Computed values

Task: estimate the HSE06 result for scheelite-type AgTcO4 in I4_1/a, #88.
Answer: computed band gap 2.75 eV

Q: What does r2SCAN give for the Ti-Co-Pd compound TiCoPd2 in P4/mmm, #123?
A: The imaginary dielectric function ε2 (interband only) at 0.5 eV is 25, the imaginary dielectric function ε2 (interband only) at 0.75 eV is 24, the imaginary dielectric function ε2 (interband only) at 1 eV is 27, the imaginary dielectric function ε2 (interband only) at 1.25 eV is 40, the imaginary dielectric function ε2 (interband only) at 1.5 eV is 45 and the imaginary dielectric function ε2 (interband only) at 2 eV is 48.

Q: What does r2SCAN give for Bi5TiNbWO15 in C2, #5?
A: The dNN(Ti–O) is 1.79 Å, the dNN(W–O) is 1.79 Å, the dNN(Nb–O) is 1.85 Å and the dNN(Bi–O) is 2.17 Å.

Q: What does r2SCAN+rVV10 give for LaY2As3 (lanthanum yttrium arsenide) in P-3m1, #164?
A: The mean atomic volume is 26.1 Å^3/atom.